The (0001) facet of Ti₂In₂N (titanium indium nitride) in R3̄m, rhombohedral was studied in the study of adsorption in BEEF-vdW (on RPBE's structures), where its BEEF-vdW error estimate for E_ads(O) equals 0.23 eV. Within the study of adsorption in BEEF-vdW (on RPBE's structures), the Heusler AlCrFe₂(110) surface is found to have a BEEF-vdW error estimate for E_ads(O) of 0.21 eV, a BEEF-vdW error estimate for E_ads(C) of 0.31 eV and a σ_BEEF-vdW(ΔE_ads(C) − ΔE_ads(O)) of 0.35 eV. Within the study of adsorption in BEEF-vdW (on RPBE's structures), the (10-10) surface of Ta4AlC3 in P63/mmc is found to have a BEEF-vdW error estimate for E_ads(O) of 0.35 eV. The (110) surface of Co2AlGe in Fm-3m was studied in the study of adsorption in BEEF-vdW (on RPBE's structures), where its BEEF-vdW error estimate for E_ads(O) equals 0.29 eV. The (112̄1) facet of Ti₂Ge (titanium germanide) in P6̄2m, hexagonal was studied in the study of adsorption in BEEF-vdW (on RPBE's structures), where its BEEF-vdW error estimate for E_ads(O) equals 0.33 eV. Within the study of adsorption in BEEF-vdW (on RPBE's structures), the (001) facet of Pd₇Se₄ (palladium selenide) in P2₁2₁2, orthorhombic is found to have a BEEF-vdW error estimate for E_ads(O) of 0.34 eV, a Bayesian error estimate for the OOH adsorption energy (BEEF-vdW) of 0.48 eV and a BEEF-vdW error estimate for the adsorption energy of O relative to that of OOH of 0.17 eV. The (130) facet of ScTi₄N₆ (scandium titanium nitride) in Cmcm, orthorhombic was studied in the study of adsorption in BEEF-vdW (on RPBE's structures), where its BEEF-vdW error estimate for E_ads(O) equals 0.33 eV. The (10-14) surface of HfTiN2 in R-3m was studied in the study of adsorption in BEEF-vdW (on RPBE's structures), where its BEEF-vdW error estimate for E_ads(O) equals 0.44 eV.